Computed values

Crystal	Symmetry	System	Method	Remark	Result
monoclinic HfO2	P21/c	Zr on Hf's site, in its lowest form at each charge	DD-r²SCAN	not checked against measurements	relaxation volume (charge -1, Fermi level at the valence band top) 5.0 Å³; relaxation volume (charge -1, Fermi level at the conduction band bottom) 3.7 Å³
3C-silicon carbide	F$\bar{4}$3m	hydrogen–hydrogen complex ($\mathrm{H_{i}}$–$\mathrm{H_{i}}$), ground-state structure at each charge state q	r²SCAN	the pair may not be bound; not checked against measurements	relaxation volume (charge +2, Fermi level at the valence band top) 5.1 Å³; relaxation volume (charge +2, Fermi level at the conduction band bottom) 4.2 Å³; slope of the formation energy with tensile biaxial strain in the (001) plane (charge +2, Fermi level at the valence band top) -98 meV/%; slope of the formation energy with tensile strain under uniaxial stress along [110] (charge +2, Fermi level at the valence band top, minimum over orientations) -92 meV/%; slope of the formation energy with tensile strain under uniaxial stress along [110] (charge +2, Fermi level at the valence band top, maximum over orientations) -12 meV/%
diamond cubic Si	Fd-3m	Au on Si's site, in its lowest form at each charge	HSE06	the spin is unsure	relaxation volume (charge -1, Fermi level at the valence band top) 2.1 Å³; relaxation volume (charge -1, Fermi level at the conduction band bottom) 4.9 Å³; slope of the formation energy with tensile biaxial strain in the (001) plane (charge -1, Fermi level at the valence band top, minimum over orientations) -177 meV/%; slope of the formation energy with tensile biaxial strain in the (001) plane (charge -1, Fermi level at the valence band top, maximum over orientations) 64 meV/%; slope of the formation energy with tensile strain under uniaxial stress along [110] (charge -1, Fermi level at the valence band top, minimum over orientations) -83 meV/%; slope of the formation energy with tensile strain under uniaxial stress along [110] (charge -1, Fermi level at the valence band top, maximum over orientations) 30 meV/%